DFT results

KClF6 (space group R-3m) (under biaxial strain of +1.6% in the (11-20) plane) was studied in HSE06, where its lattice constant a equals 5.477 Å, its lattice constant c equals 15.11 Å, its density equals 2.424 g/cm³, its mean distance to the nearest neighbour equals 1.933 Å, its shortest distance from K to its first shell of neighbours equals 3.067 Å and its longest distance from K to its first shell of neighbours equals 3.130 Å.
Within HSE06, MgTl2CdF6 (space group P4/mmm) is found to have a mean electron mass of 0.47 electron masses.